Calculated properties

Q: What does SevenNet-l3i5 (machine-learned potential) give for a neutral Ni vacancy defect (10-fold site) in Ni3Si4 (space group No. 2) (Ni-rich environment, 35 atoms per supercell)?
A: The formation enthalpy is 1.36 eV.